Calculations on Bi2OTe2 (space group P4/nmm, tetragonal) with rev-vdW-DF2 yield a total magnetic moment per atom of 0.00 Bohr magnetons per atom.

With r2SCAN+rVV10, we obtain for InCs2H5 (space group P4/mmm, tetragonal) a V/N of 21.5 Å³ per atom.